{"compound": "Kr", "space_group": "P63/mmc, No. 194", "system": "at 1 GPa", "method": "PET-OMat-S+D3(BJ) (machine-learned potential)", "lowest optical phonon at the zone centre (negative if imaginary) [cm⁻¹]": 31.22}
{"compound": "Cd2MnI5Cl", "space_group": "Cm, No. 8", "method": "optB86b-vdW", "remark": "doubtful: it includes the strain energy of another functional's geometry", "energy of mixing from Cd2MnI6 and Cd2MnCl6 in the P-31m structure [meV/atom]": 10.27}
{"compound": "Mo3RhAl4", "space_group": "Cmmm, No. 65", "system": "on the lattice of Ru3RhAl4", "method": "SCAN", "density of states within about 0.2 eV of the Fermi level [states/eV per atom]": 0.628}
{"compound": "TaZr3CN3", "space_group": "P4mm, No. 99", "method": "PBEsol", "bulk modulus [GPa]": 279}
{"compound": "AgSb", "space_group": "P21/m, No. 11", "method": "PET-MAD-S 1.6 (machine-learned potential)", "volume [Å³ per atom]": 22}
{"compound": "K2SnHfSe4", "space_group": "P2/m, No. 10", "method": "PBEsol", "volume [Å³ per atom]": 27}
{"compound": "Mo2Si", "space_group": "I4/mmm, No. 139", "method": "PBEsol", "resistivity times mean free path, ρλ (in the basal plane) [10⁻¹⁶ Ω m²]": 10.12, "resistivity times mean free path, ρλ (along c) [10⁻¹⁶ Ω m²]": 10.64}
{"compound": "Cu2ScInW4O16", "space_group": "C2", "method": "HSE06", "density [g/cm³]": 7.534, "mean distance to the nearest neighbour [Å]": 1.872, "lattice constant a [Å]": 9.667, "lattice constant b [Å]": 11.76, "lattice constant c [Å]": 4.956, "β of the conventional cell [°]": 90.92}
{"compound": "SiSnO4", "space_group": "Cmmm, No. 65", "method": "PET-OMat-S (machine-learned potential)", "mean lattice thermal conductivity at 300 K [W/(m K)]": 23.53, "mean lattice thermal conductivity at 300 K with a single isotope of each element [W/(m K)]": 24.36}
{"compound": "CrB-type ScSi", "space_group": "Cmcm", "system": "-3% uniaxial strain along [010]", "method": "WC", "calculated band gap [eV]": 0.0, "experimental value": "unstrained ScSi (Cmcm): band gap 0 eV (metallic, no gap)"}
{"compound": "RbSnH", "space_group": "Ama2, No. 40", "method": "PBEsol", "calculated smallest direct gap [eV]": 0.514}
{"compound": "Ga5P3Sb2", "space_group": "I-4m2, No. 119", "system": "on the lattice of Al5P3Sb2", "method": "HSE06", "calculated smallest direct gap [eV]": 0.997}
{"compound": "Ba2TiS2Te2", "space_group": "I4/mmm, No. 139", "method": "SevenNet-l3i5 (machine-learned potential)", "remark": "without LO-TO splitting", "top optical phonon [cm⁻¹]": 221}
{"compound": "Cd4Zn3S6Se", "space_group": "R3m, No. 160", "system": "at 2 GPa", "method": "HSE06", "calculated smallest direct gap [eV]": 1.787}
{"compound": "TcPd2PtO6", "space_group": "Cmmm, No. 65", "method": "PBEsol", "bulk modulus [GPa]": 211}
{"compound": "InGaPAs", "space_group": "Pmm2, No. 25", "method": "HSE06", "energy of formation [eV per atom]": -0.4}
{"compound": "TiCu3Al2", "space_group": "P4/mmm", "method": "HSE06", "volume [Å³ per atom]": 14}
{"compound": "B3P2Sb", "space_group": "Imm2", "method": "r²SCAN", "lattice constant a [Å]": 3.361, "lattice constant b [Å]": 10.09, "lattice constant c [Å]": 4.782, "density [g/cm³]": 4.425, "mean distance to the nearest neighbour [Å]": 2.000}
{"compound": "MgHg2ZnTe4", "space_group": "Pmm2", "method": "HSE12", "volume [Å³ per atom]": 33}
{"compound": "alpha-Ti", "system": "+1% biaxial strain in the (10-10) plane", "method": "PBEsol", "resistivity at 300 K [μΩ cm]": 50, "experimental value": "unstrained Ti (P63/mmc): resistivity 42 μΩ cm (bulk)"}
{"compound": "InGa6P7", "space_group": "R3m, No. 160", "system": "+2% biaxial strain in the (0001) plane", "method": "r2SCAN+rVV10", "energy relative to the unstrained cell [meV/atom]": 9.733, "mean in-plane stress, positive in tension [GPa]": 3.620}
{"compound": "TiIrCu2", "space_group": "P4/mmm, No. 123", "method": "SCAN", "energy of formation [eV per atom]": -0.4}
{"compound": "Mg4Zn2GeO8", "space_group": "I4/mmm", "method": "rigid-ion Morse (force field)", "bulk modulus [GPa]": 151}
{"compound": "MgAu2Al", "space_group": "P4/mmm", "method": "PBEsol", "lowest optical phonon at the zone centre (negative if imaginary) [cm⁻¹]": 53.97, "resistivity from phonons at 300 K (in the basal plane) [μΩ cm]": 8.867, "resistivity from phonons at 300 K (along c) [μΩ cm]": 11.26, "electron-phonon coupling constant λ": 0.515, "electrons' mean free path at 300 K [nm]": 11.83}